Q: What does rev-vdW-DF2 give for the band of the rock of CH3 bonded to O (2 modes per cell) at the reacting site before the step OMe* → H2C=O* + H* (earlier: OMe is adsorbed alone) on bare Mo(110) (1.1 nm² cell) (remark: such values missed their lab check in r2SCAN+rVV10)?
A: The intensity-weighted average harmonic wavenumber is 1126 1/cm.

Task: estimate the r2SCAN+rVV10 result for the band of the Si-O stretch of OH bonded to Si (mixed with the bend of OH bonded to Si; motion of the slab's own bonds; the lower in wavenumber of 2 such; 2 modes per cell) at the reacting site before the step B-O-H* + HfCl4 → B-O-HfCl3* + HCl (earlier: BCl3 binds at O-H and loses Cl as HCl, then H2O replaces the grafted group's Cl with OH, releasing HCl (twice)) on α-cristobalite SiO2(101) surface with 4.9 single silanol groups per nm² (computational cell 1.6 nm² in area) (remark: such values missed their lab check in r2SCAN+rVV10).
Answer: intensity-weighted average harmonic wavenumber 907 1/cm

Q: What does RPBE give for an O–F defect pair (O_S–F_S) in 2H-MoS2 (2H polytype, at the measured lattice, charge 0, Cs symmetry, local vibrational mode: the 2nd highest of 4)?
A: The harmonic vibrational wavenumber is 493 1/cm.

Q: What does r2SCAN+rVV10 give for the band of the N-H stretch of weakly hydrogen-bonded NH bonded to three Ti (4 modes per cell) at the reacting site after the step N-H* + MoO2Cl2 → N-MoO2Cl* + HCl on TiN(111), with a full layer of NH in the places of the next N (0.9 nm² cell) (remark: such values missed their lab check in r2SCAN+rVV10; an idealized termination; the product may have lower forms)?
A: The intensity-weighted average harmonic wavenumber is 3466 1/cm and the harmonic vibrational frequency upon H-to-D isotopic substitution is 2535 1/cm.

Q: What does r2SCAN give for a C–C defect pair (C_i–C_i) in diamond (C) (charge 0, C1 symmetry, further mode above the host's phonon bands: the highest of 8 calculated, largest on a C with 4 C as neighbours) (remark: the defect has a further local mode, which wasn't calculated)?
A: The harmonic vibrational wavenumber is 1505 1/cm.

Q: What does rev-vdW-DF2 give for the band of the bend of CH bonded to two C and two Ru (the 3rd highest in wavenumber of 3 such; 2 modes per cell) at the reacting site after the step RuCp2 → C10H9Ru* + H* (RuCp2 dissociates at a C-H bond of a ring) on clean Ru(0001) surface (computational cell 1.0 nm² in area) (remark: such values missed their lab check in r2SCAN+rVV10; the product may have lower forms)?
A: The intensity-weighted average harmonic wavenumber is 733 1/cm.

Task: estimate the r2SCAN+rVV10 result for the band of the rock of CH3 bonded to Si (the 3rd highest in wavenumber of 3 such; one mode per cell) at the reacting site after the step SiMe3* → SiMe2* + Me* (earlier: SiMe3(NMe2) dissociates at its bond to NMe2) on bare Ir(111) (1.0 nm² cell) (remark: such values missed their lab check in r2SCAN+rVV10; the product may have lower forms).
Answer: ω_harm 695 1/cm and harmonic vibrational frequency upon H-to-D isotopic substitution 527 1/cm

Q: What does PBEsol at r2SCAN's lattice give for a N–Al defect pair (N_O–Al_Zr) in monoclinic ZrO2 in P2_1/c (charge +3, at a 3-fold site of O, C1 symmetry, local vibrational mode: the highest of 2, mainly a stretch of O-N) (remark: its lab check passed, but had no case like this)?
A: The vibrational wavenumber in the harmonic approximation using a cell with 72 sites and a single k point is 1231 1/cm.

Task: estimate the r2SCAN+rVV10 result for the band of the O-H stretch of hydrogen-bonded OH bonded to Hf (one mode per cell) at the reacting site after the step O-H* + O-Hf(OH)3* → (O)2Hf(OH)2* + H2O (earlier: HfCl4 binds at O-H and loses Cl as HCl, then H2O replaces the grafted group's Cl with OH, releasing HCl (three times)) on surface-hydroxylated α-Al2O3(0001) with bridge-bonded OH at an areal density of 15.3 nm⁻² (computational cell 1.4 nm² in area) (remark: such values missed their lab check in r2SCAN+rVV10; the product may have lower forms).
Answer: ω_harm 3734 1/cm and harmonic vibrational frequency upon H-to-D isotopic substitution 2718 1/cm

Q: What does PBEsol at r2SCAN's lattice give for Zn on Cu's site next to interstitial H in Cu2O in Pn-3m (charge 0, C1 but nearly Cs symmetry, local vibrational mode: the highest of 3, mainly a stretch of Zn-H) (remark: the structure may be metastable in r2SCAN)?
A: The harmonic vibrational wavenumber is 1437 1/cm.

Q: What does PBEsol at r2SCAN's lattice give for a B–As defect pair (B_Ga–As_Ga) in zinc-blende GaAs in F-43m (charge +1, Cs symmetry, local vibrational mode: the highest of 3)?
A: The vibrational wavenumber in the harmonic approximation using a cell with 64 sites and a single k point is 525 1/cm.

Q: What does PBEsol give for the band of the antisymmetric N-C stretch of CH3 bonded to N (mixed with the rock of CH3 bonded to N; the higher in wavenumber of 2 such; one mode per cell) at the reacting site after the step SiMe3(NMe2) → SiMe3* + NMe2* on clean W(110) surface (computational cell 1.1 nm² in area) (remark: such values missed their lab check in r2SCAN+rVV10; the product may have lower forms)?
A: The ω_harm is 1093 1/cm.

Q: What does PBEsol give for the band of the symmetric C-H stretch of CH3 bonded to Si (3 modes per cell) at the reacting site after the step O-H* + SiMe3(NMe2) → O-SiMe3* + HNMe2 on Si0.5Ge0.5(100) with OH bonded to each dimer's Si and H bonded to its Ge, alternating from side to side along the dimer row (computational cell 1.2 nm² in area) (remark: one random arrangement of the alloy; the product may have lower forms)?
A: The intensity-weighted average harmonic wavenumber is 2930 1/cm.

Task: estimate the rev-vdW-DF2 result for the band of the Si-H stretch of SiH3 bonded to Ge (one mode per cell) at the reacting site after the step Si2H6(g) → SiH3* + SiH3* (at two bonded surface atoms (bare Si and bare Ge)) on Si(110) with adsorbed H covering the rest of the surface (computational cell 1.3 nm² in area) (remark: the product may have lower forms).
Answer: ω_harm 2178 1/cm

Q: What does PBEsol at r2SCAN's lattice give for a vacancy–N defect pair (v_P–N_P) in zinc-blende GaP in F-43m (charge +1, C1 symmetry, local vibrational mode: the 2nd highest of 3)?
A: The vibrational wavenumber in the harmonic approximation using a cell with 64 sites and a single k point is 452 1/cm.

Task: estimate the HSE06 at r2SCAN's lattice result for a N–Mg defect pair (N_O–Mg_Sc) in cubic Sc2O3 (charge +3, C1 symmetry, local vibrational mode: the 2nd highest of 2, an asymmetric O-N-O stretch) (remark: its lab check passed, but had no case like this).
Answer: harmonic vibrational wavenumber 1014 1/cm

Q: What does PBEsol give for the band of the rock of NH2 bonded to Si (the 3rd highest in wavenumber of 3 such; one mode per cell) at the reacting site after the step N-H* + Hf(NEtMe)4 → N-Hf(NEtMe)3* + HNEtMe on NH2/NH-terminated β-Si3N4(0001) (6.0 NH2 nm⁻², 6.0 NH nm⁻²) (computational cell 1.5 nm² in area) (remark: such values missed their lab check in r2SCAN+rVV10; the product may have lower forms)?
A: The ω_harm is 816 1/cm.

Q: What does PBEsol at r2SCAN's lattice give for B on C's site next to interstitial F in 4H-SiC in P63mc (4H polytype, charge +2, Cs symmetry, local vibrational mode: the highest of 2, mainly a stretch of F-B)?
A: The harmonic vibrational wavenumber is 1042 1/cm.

Q: What does r2SCAN+rVV10 give for the band of the torsion of CH3 bonded to N (mixed with the skeletal bend at Hf bonded to Ge and three N; Hf-N stretch of N bonded to two C and Hf; 5 modes per cell) at the reacting site after the step Ge-H* + Hf(NMe2)4 → Ge-Hf(NMe2)3* + HNMe2 on Ge(111) with 100% of its topmost atoms present as Ge–H (one H each) (computational cell 1.2 nm² in area) (remark: the product may have lower forms)?
A: The intensity-weighted average harmonic wavenumber is 338 1/cm and the harmonic vibrational frequency upon H-to-D isotopic substitution is 259 1/cm.

Task: estimate the r2SCAN result for a N–Mg defect pair (N_O–Mg_Al) in rhombohedral LaAlO3 (charge +4, C1 symmetry, local vibrational mode: the 2nd highest of 4 found about its light atoms, mainly a stretch of O-N) (remark: its lab check passed, but had no case like this).
Answer: harmonic vibrational wavenumber 1106 1/cm, harmonic vibrational frequency with the defect's ¹⁴N replaced by ¹⁵N 1085 1/cm and harmonic vibrational frequency with ¹⁸O substituted for ¹⁶O at an O site 1.30 Å from the defect N atom 1084 1/cm

Q: What does r2SCAN+rVV10 give for the band of the bend of OH bonded to two Hf (mixed with the symmetric Hf-O stretch of OH bonded to two Hf; the 7th highest in wavenumber of 7 such; one mode per cell) at the reacting site after the step O-HfCl3* + H2O → O-HfCl2(OH)* + HCl (earlier: HfCl4 binds at O-H and loses Cl as HCl) on a-HfO2 terminated by OH at an areal density of 6.7 nm⁻² (computational cell 1.2 nm² in area) (remark: such values missed their lab check in r2SCAN+rVV10; one small patch, and a learned potential made the glass; the product may have lower forms)?
A: The ω_harm is 380 1/cm.

Task: estimate the r2SCAN result for a Be–Be defect pair (Be_Al–Be_Al) in w-AlN (charge -1, Cs symmetry, local vibrational mode: the only one, in a phonon gap) (remark: its lab check passed, but had no case like this).
Answer: harmonic vibrational wavenumber 592 1/cm

Task: estimate the r2SCAN result for Be on Ga's site next to P on N's site in wurtzite GaN in P63mc (charge 0, Cs symmetry, local vibrational mode: the 3rd highest of 6, mostly of atoms other than the defect's Be, in a phonon gap) (remark: its lab check passed, but had no case like this).
Answer: harmonic vibrational wavenumber 447 1/cm

Task: estimate the PBEsol result for N at the S position in tungstenite (WS2) in P6_3/mmc (2H polytype, at the measured lattice, charge -1, C3v symmetry, local vibrational mode: the 2nd highest of 3, 2-fold degenerate).
Answer: harmonic vibrational wavenumber 581 1/cm